Simulation summary

With r2SCAN, we obtain for AlInO3 (space group P63/mmc) a volume of 11.8 Å³/atom.